Calculated properties

- Pbca HfO2(001) on top of Ia-3 In2O3(100): r2SCAN+rVV10 separation work 1.87 J m⁻², shortest nearest-neighbor distance across the interface 2.06 Å, potential step due to the interface dipole -0.141 eV
- Pm-3m ScPt(110) on top of P63/mmc AgCoO2(10-12): r2SCAN+rVV10 (remark: this method failed a lab check: work of separation) separation work 3.36 J m⁻²
- Fm-3m Pd(110) on top of Pnma LaYO3(100): r2SCAN+rVV10 (remark: this method failed a lab check: work of separation) separation work 1.62 J m⁻²
- two-layer Ta2PdS6: r2SCAN+rVV10 (remark: this method failed a lab check: work of separation) interfacial work of separation 0.339 J m⁻²
- P2/c InNbO4(110) on top of I-42d CuGaS2(110): r2SCAN+rVV10 separation work 1.10 J m⁻², shortest nearest-neighbor distance across the interface 1.89 Å, potential step due to the interface dipole -0.536 eV
- Ni(001) coating on SnO2(110) (rutile type): r2SCAN+rVV10 (remark: this method failed a lab check: a work of adhesion's change between two substrates) ideal work of separation (W_sep) 2.04 J m⁻², W_adh (upper limit 2 × metal surface energy) 2.04 J m⁻², contact angle (CA) 108 degrees
- R-3m TlSbTe2(0001) on top of F-43m GaAs(111)A, fit 2: r2SCAN+rVV10 separation work 0.499 J m⁻², shortest nearest-neighbor distance across the interface 2.85 Å, potential step due to the interface dipole -0.775 eV
- Im-3m Ta(110) on top of F-43m SiGe(110): r2SCAN+rVV10 (remark: this method failed a lab check: work of separation) separation work 3.53 J m⁻²
- P4/nmm SnO(001) on top of F-43m ZnTe(100): r2SCAN+rVV10 separation work 0.250 J m⁻², shortest nearest-neighbor distance across the interface 2.82 Å, potential step due to the interface dipole -0.961 eV
- Pm-3m Rb3AuO(110) on top of P-4m2 HgCdTe2(100) [zincblende (110)]: r2SCAN+rVV10 separation work 0.489 J m⁻², shortest nearest-neighbor distance across the interface 1.99 Å, potential step due to the interface dipole -2.74 eV
- P-3m1 Ta2C(0001) on top of R-3m GaGeTe(0001): r2SCAN+rVV10 (remark: this method failed a lab check: work of separation) separation work 1.42 J m⁻²
- Pa-3 PdSb2(100) on F-43m LuNiSb(110): r2SCAN+rVV10 (remark: this method failed a lab check: work of separation) separation work 1.49 J m⁻²
- Fm-3m TiN(100) on Fm-3m NaBr(100): r2SCAN+rVV10 (remark: this method failed a lab check: work of separation) separation work 0.360 J m⁻²
- P3m1 CuScS2(11-20) on top of P4/nmm ThOS(001): r2SCAN+rVV10 separation work 0.486 J m⁻², shortest nearest-neighbor distance across the interface 2.41 Å, potential step due to the interface dipole -0.124 eV
- Pbam Ti9Se2(010) on top of I4/mmm TaNi2(112), fit 3: r2SCAN+rVV10 separation work 3.47 J m⁻², shortest nearest-neighbor distance across the interface 2.28 Å, work function difference (film minus the substrate) -0.422 eV
- P63/mmc K3Bi(0001) on top of Fm-3m Tl2PtCl6(111): r2SCAN+rVV10 separation work 0.785 J m⁻², shortest nearest-neighbor distance across the interface 2.88 Å, potential step due to the interface dipole -3.02 eV
- P6/mmm NbB2(0001) on top of Imm2 Cu2GeTe3(101), fit 3: r2SCAN+rVV10 separation work 2.86 J m⁻², shortest nearest-neighbor distance across the interface 2.52 Å, work function difference (film minus the substrate) -0.0380 eV
- Fm-3m Ca(110) on top of Cmc21 Mg2PN3(100): r2SCAN+rVV10 (remark: this method failed a lab check: work of separation) separation work 1.14 J m⁻²
- I4/mmm Bi2O2Se(101) on Fm-3m CaF2(111): r2SCAN+rVV10 separation work 0.252 J m⁻², shortest nearest-neighbor distance across the interface 2.69 Å, potential step due to the interface dipole 0.156 eV
- I4/mmm TiGa3(001) on top of I-42d MgGeP2(001): r2SCAN+rVV10 (remark: this method failed a lab check: work of separation) separation work 2.08 J m⁻²
- R-3m Sr3P2O8(01-12) on top of Fm-3m GeTe(110): r2SCAN+rVV10 separation work 0.385 J m⁻², shortest nearest-neighbor distance across the interface 2.01 Å, potential step due to the interface dipole -1.50 eV
- Fm-3m Xe(111) on top of P-3m1 CaMg2As2(0001): r2SCAN+rVV10 separation work 0.172 J m⁻², shortest nearest-neighbor distance across the interface 3.37 Å, potential step due to the interface dipole -0.867 eV
- P63/mmc RhTe(10-10) on top of Pnma Cr3C2(001): r2SCAN+rVV10 separation work 2.59 J m⁻², shortest nearest-neighbor distance across the interface 2.24 Å, work function difference (film minus the substrate) -0.00526 eV
- I4/mmm Ba3In2O6(001) on top of C2/m Ga2O3(100): r2SCAN+rVV10 separation work 0.876 J m⁻², shortest nearest-neighbor distance across the interface 1.98 Å, potential step due to the interface dipole -1.73 eV
- P6/mmm NbB2(10-11) on top of Fm-3m MgO(100): r2SCAN+rVV10 (remark: this method failed a lab check: work of separation) separation work 0.991 J m⁻²
- Fm-3m NdSe(100) on R-3m SrNiF6(11-20): r2SCAN+rVV10 (remark: this method failed a lab check: work of separation) separation work 5.14 J m⁻²
- I41/amd Sn(110) on top of Cmcm Fe3Al2Si4(010): r2SCAN+rVV10 separation work 2.15 J m⁻², shortest nearest-neighbor distance across the interface 2.53 Å, work function difference (film minus the substrate) 0.460 eV
- I4/mmm In(001) on Pm-3n V3Sn(100): r2SCAN+rVV10 separation work 2.09 J m⁻², shortest nearest-neighbor distance across the interface 2.72 Å, work function difference (film minus the substrate) 0.256 eV
- I-42d CuInSe2(110) on Pm-3m BaSnO3(110): r2SCAN+rVV10 separation work 1.29 J m⁻², shortest nearest-neighbor distance across the interface 2.21 Å, potential step due to the interface dipole 0.455 eV
- Pm-3m K3OI(100) on top of P63mc GaN(11-20): r2SCAN+rVV10 separation work 1.69 J m⁻², shortest nearest-neighbor distance across the interface 1.91 Å, potential step due to the interface dipole -3.99 eV
- Pm-3m VRh3(100) on I4/mmm Mn3Ga(001): r2SCAN+rVV10 separation work 5.78 J m⁻², shortest nearest-neighbor distance across the interface 2.67 Å, work function difference (film minus the substrate) 0.713 eV
- P41212 SiO2(001) on top of R-3c Al2O3(01-12): r2SCAN+rVV10 separation work 3.22 J m⁻², shortest nearest-neighbor distance across the interface 1.68 Å, potential step due to the interface dipole 2.08 eV